| formula | space group | system | theory | remark | result |
|---|---|---|---|---|---|
| antiferrodistortive SrTiO3 | - | Au incorporated on the Ti sublattice, net spin moment: 0 μB for charge +1, 1 μB for charge 0 | HSE06 + one-dimensional multiphonon theory | one charge is never the lowest (negative U); the carrier changes its orbital on the way; depends on the cell's size; may include a distortion of the host itself; such values missed their lab check badly, and real capture can be far faster | hole-capture cross section of the 0 charge state at room temperature, direct multiphonon process 3.8e-17 cm²; hole-capture cross section of the 0 charge state at 150 K, direct multiphonon process 2.8e-17 cm²; hole-capture cross section of the 0 charge state at 450 K, direct multiphonon process 5.1e-17 cm²; nonradiative hole capture coefficient at room temperature, direct multiphonon emission, for a centre initially in charge state 0 2.5e-10 cm³/s; apparent activation energy E_σ for hole capture at charge 0, from the cross-section near 300 K 0.02 eV |
| wurtzite GaN | P6_3mc | Mn incorporated on the Ga sublattice next to Ge incorporated on the Ga sublattice, net spin moment: 3 μB for charge +2, 4 μB for charge +1 | DFT-r2SCAN | the pair isn't bound at some charges; such barriers missed their lab check, and real ones can be far lower | non-radiative electron-capture barrier by Marcus theory, starting from charge state +2 0.82 eV; classical barrier to hole trapping by the defect in charge state +1, from configuration-coordinate curves 0.02 eV; hole capture barrier from Marcus theory (initial charge state +1) 0.02 eV |
| shorted capacitor with a tetragonal PbTiO3 (001) ferroelectric layer (P4mm) on SrRuO3(001) with SrO termination and under Pd(001) | - | 17 cation planes thick, ending in TiO2, cubic perovskite SrRuO3 and fcc Pd strained to fit the film, abrupt single-domain model, polarized toward the top interface | LDA on r2SCAN+rVV10 geometries | not checked against measurements; sensitive to spin; a band edge is near the Fermi level in r2SCAN+rVV10, so carriers may spill into the film | out-of-plane electric field in the film (negative when opposite to the polarization) -3.6 MV/cm |
| gaseous BCl2(acac) | - | name: (acetylacetonato)dichloroborane | G0W0@ωB97X-D3(BJ)//ωB97X-D3(BJ) | not checked against measurements | binding energy of the occupied level numbered 16 from the HOMO, degenerate sets counted once 20.6 eV; binding energy of the occupied level numbered 17 from the HOMO, degenerate sets counted once 20.8 eV; binding energy of the occupied level numbered 18 from the HOMO, degenerate sets counted once 23.9 eV; binding energy of the occupied level numbered 19 from the HOMO, degenerate sets counted once 24.0 eV; binding energy of the occupied level numbered 20 from the HOMO, degenerate sets counted once 24.7 eV; binding energy of the occupied level numbered 21 from the HOMO, degenerate sets counted once 25.2 eV |
| SnO2 glass | - | reaction Sn-O + NH3 → Sn-NH2 + H-O of one molecule with one Sn-O bond, one bond chosen as representative, 2.07 Å long, coordination 5 O at the attacked Sn and 3 Sn at the leaving O, angles to the bond at that O 113° and 128° | r2SCAN+rVV10 | barely checked against measurements; a learned potential made the glass; other bonds change too; probably about 0.2 eV too low, to judge by coupled cluster on molecules; the search is unsure in glasses with a metal; the attacked bond doesn't fully break; includes a lasting rearrangement of the glass | reaction barrier measured from the free molecule and the empty glass 2.97 eV |
| β-phase Si3N4(0001) at coverages of 6.0 NH2 nm⁻² and 6.0 NH nm⁻² | - | reaction B-N-H* + AlCl3 → B-N-AlCl2* + HCl (next cycle's ligand exchange; following N-H* + BCl3 → N-BCl2* + HCl and then N-BCl2* + NH3 → N-BCl(NH2)* + HCl and then N-BCl(NH2)* + NH3 → N-B(NH2)2* + HCl; the grafted B is bonded to one NH of the surface), periodic cell with a 1.50 nm² cross section | transition-state theory on HSE06-D3(BJ)//r2SCAN+rVV10 | r2SCAN+rVV10 missed its lab check on barriers; the products lie above the transition state | base-10 log of the elementary-step rate constant, in s⁻¹, from the adsorbed initial state at 100 °C 3.8; base-10 log of the elementary-step rate constant, in s⁻¹, from the adsorbed initial state at 200 °C 5.7; base-10 log of the elementary-step rate constant, in s⁻¹, from the adsorbed initial state at 300 °C 7.0; base-10 log of the elementary-step rate constant, in s⁻¹, from the adsorbed initial state at 400 °C 7.9 |
| Al6Re | Cmcm | stoichiometric compound | RPBE + transition-state theory with r2SCAN vibrations | the same calculation in r2SCAN missed its lab check on diffusion in compounds; a lower path may exist | activation energy for net-transport (non-tracer) diffusion of whole formula units along the c axis at 300 °C 4.33 eV; log10 D_c of whole formula units (D_c in cm²/s, net transport along c, not tracer) at 100 °C -55.6; log10 D_c of whole formula units (D_c in cm²/s, net transport along c, not tracer) at 300 °C -35.2; log10 D_c of whole formula units (D_c in cm²/s, net transport along c, not tracer) at 400 °C -29.5 |
| interstitial hydrogen near the interface between HfO2 and Ge(001) | - | 3.8 Å into the amorphous HfO2 from interface 1, the upper (001) face of Ge against HfO2, bonded to 1 O at charge +1, bonded to 3 Hf at charge -1, Fermi level at the VBM of Ge, against H2 molecules | HISS | one site in one model; includes a wider rearrangement of the stack; its depth differs with its charge; not checked against measurements | E_form(q = +1) -1.37 eV |
| gas-phase protolysis MoHCp(CO)3 + HCOOH → MoH(HCOO)(CO)3 + CpH | - | - | r2SCAN-D4//ωB97X-D3(BJ) (ωB97X-V for some structures) | the same calculation in ωB97M-V missed its lab check on transition metals' reaction enthalpies | enthalpy of reaction at 298 K 112.7 kJ mol⁻¹ |
| non-crystalline In-Zn oxide of metal composition In:Zn = 1:2 | - | O atom (neighbours Zn at 2.03 Å (which has 5 O), In at 2.14 Å (6 O), Zn at 2.15 Å (4 O), In at 2.19 Å (5 O)), quenched structure 4, no defects, broadening of 1 eV, energy axis shifted so the ZnO peak matches experiment | LAK with a full core hole on r2SCAN geometries | such values missed their lab check; a learned potential made the glass | O K-edge absorption threshold (taken at a cross-section of 0.25 Mb) 531.45 eV; O K-edge XAS intensity-weighted average energy (IWAE, 528–548 eV) 538.38 eV; energy position of peak 1 of 2 in the O K-edge X-ray absorption near-edge structure 533.7 eV; O K-edge photoabsorption peak location (no. 2 of 2) 539.3 eV |
| amorphous In-Zn oxide (In:Zn = 1:1) | - | In atom (bonded to 6 O; 3.33 Å from the defect) at interstitial H (charge -1; as H on metal; nearest metals Zn at 1.6 Å, Zn at 1.7 Å, In at 3.3 Å, Zn at 3.5 Å and In at 3.6 Å) | LAK on r2SCAN geometries | such values missed their lab check, which had only other elements; a learned potential made the glass; usually not the lowest form at this charge; the sign means little, as η is near 1 | ¹¹⁵In quadrupolar coupling constant C_Q 206 MHz |
| AlHF adsorbed on Al-terminated D023-ZrAl3(110) | - | - | RPBE//rev-vdW-DF2 | the same calculation in rev-vdW-DF2 missed its lab check | ΔE_f vs. Al(s) and HF(g) -1.72 eV |
| polar orthorhombic HfO2 (space group 29) with cation-site Sr at 6.25% and compensating O vacancies on 3.12% of the O sublattice | - | (001) layer under equibiaxial strain of -2%, one Hf30Sr2O62 special quasi-random cell, domain-wall-free polarization reversal through the tetragonal phase | r2SCAN+rVV10 | this method missed its lab check; the tetragonal structure is distorted; real films switch at far lower fields | forward intrinsic coercive field (maximum-slope estimate from the switching path) 18.3 MV/cm; intrinsic coercive field from the maximum slope of the switching path, backward 8.9 MV/cm |
| O substituting for N at the Σ13 (510)[001] symmetric tilt grain boundary in rock-salt TiN | - | 0.91 nm² per solute atom | DFT-r2SCAN | not checked against measurements | effect of solute on work of separation, per solute atom, Rice-Wang (positive = cohesion-enhancing, negative = embrittling), without solute rearrangement to other surface sites 0.14 eV; change in work of separation per unit area (solute left in its as-cleaved position) 0.02 J m-2; FS segregation energy of the solute from a substitutional site in bulk TiN, solute remaining at the site exposed by cleavage (negative = bound) -0.31 eV |
| oxygen interstitial close to the amorphous HfO2/amorphous InGa3Zn2O8 interface | - | 0.7 Å from interface 1 in a-HfO2, bonded to 1 O for q = +2 and to 2 Hf + 2 Zn for q = -2 | DFT-HSE06 | one site in one model; includes a wider rearrangement of the stack; not converged with the cell's size; this method missed its lab check; includes rebonding | configuration coordinate displacement ΔQ for the 0/-2 transition 12.7 amu^½ Å |
| Al | Fm-3m | randomly distributed substitutional Re on Al sites, 12.0 defects per 100 lattice sites | LDA on PBEsol geometries | - | g(E_F), electronic density of states per atom at the Fermi level 0.40 states/(eV atom) |
| NH2 on the (0001) surface of ruthenium precovered with 6.9 chlorine atoms per nm² | - | simulation cell of 1.02 nm² in the surface plane | rev-vdW-DF2 | this method missed its lab check on clean surfaces | formation energy w.r.t. NH3(g) + H2(g) -0.14 eV; adsorption energy difference from the bare surface (positive if weaker) 0.60 eV |
| initially bare Si(100), with buckled dimers (p(2×2)), after adding 13.5 F per nm² | - | one impact of a neutral 15 eV Ar atom, incident along the normal, aimed at a point 0.1 Å from the highest Si atom, on a line that passes 1.30 Å from F 0.8 Å above the top and 1.50 Å from F 0.6 Å above the top, slab at 0 K | r2SCAN molecular dynamics | the total energy wasn't well conserved; one trajectory, not a mean | kinetic energy of all atoms neither sputtered nor reflected at the end of the run (286 fs) 5.58 eV; increase in potential energy at the end of the 286 fs run 6.21 eV; accumulated damping loss E_damp to the surrounding solid at the last time step (t = 286 fs) 1.66 eV |
| 4H-SiC | - | S incorporated on the C sublattice next to As incorporated on the Si sublattice, 4H polytype, charge +1, on the Si site with 4 C at 1.89 to 1.90 Å and the C site with 4 Si at 1.88 to 1.90 Å, atom: As with 3 C at 1.92 Å, 3 Si at 2.51 to 2.52 Å and 1 S at 2.67 Å, part of the defect | DFT-r2SCAN | - | ground-state Bader charge of As 0.66 e |
| N2O* → N2* + O* on Rh(111) precovered with 9.9 O/nm² | - | simulation cell of 1.01 nm² in the surface plane | rev-vdW-DF2 | this method missed its lab check on clean surfaces' barriers; the layer rearranges into a higher form than its reference, and a lower one may exist; the barrier may be far too high, as the path may not begin at the reactant's lowest pose; the search may have missed a lower arrangement of the layer | transition-state energy relative to the separately adsorbed products 2.28 eV |
| non-crystalline Ga-Zn oxide of metal composition Ga:Zn = 2:1 | - | Ga atom (bonded to 4 O; 3.91 Å from the defect) at interstitial H (charge -1; as a hydroxyl; nearest metals Ga at 2.5 Å, Ga at 2.7 Å, Ga at 3.1 Å, Ga at 3.3 Å and Ga at 3.3 Å) | LAK on r2SCAN geometries | such values missed their lab check; a learned potential made the glass; metals trap two of the electrons; includes a lasting rearrangement of the glass | NQCC C_Q for Ga-71 -13.6 MHz |
| regular bond between two germanium atoms near the Ge(001)/GeO2 interface | - | 0.8 Å into the Ge from interface 2, at a site bonded to 3 Ge + 1 O | DFT-r2SCAN | one site in one model; shallow levels aren't counted | charge state stable for all Fermi levels in the Ge band gap 0.00 e |
| sinoite (Si2N2O) | - | Co incorporated on the Si sublattice, charge 0, spin 5/2, about C1 symmetry, nucleus: Si with 1 O at 1.62 Å and 3 N at 1.71 to 1.73 Å, 3.06 Å from the atom with the most spin | PBEsol on HSE06 geometries | - | spin density integrated over the atom's Voronoi cell 0.021 electrons |
| beta-Ga2O3 | C2/m | Hf incorporated on the Ga sublattice next to Al incorporated on the Ga sublattice, charge +1, on the Ga site with 6 O at 1.94 to 2.07 Å, atom: Al with 6 O at 1.86 to 2.04 Å, part of the defect | DFT-r2SCAN | - | ground-state Bader charge of Al 2.53 e |